Simulation summary

α-PbO2-type tin dioxide, under biaxial strain of -3% in the (100) plane by optB88-vdW => electron effective mass 0.18 m0; vs measured: unstrained SnO2 (P42/mnm): electron mass 0.3 m_e (density-of-states)
Mg₂AsBiO₆ [R3, #146], constrained to the Mg₂ScBiO₆ lattice by mBJ => electron effective mass 0.85 m0